Computed values

LaMgO(BO3) (Pnma); hybrid DFT (HSE06); electronic contribution to the dielectric constant 3.32; lowest optical phonon frequency at Γ 69 1/cm; highest zone-centre vibrational frequency including the LO shift 1401 1/cm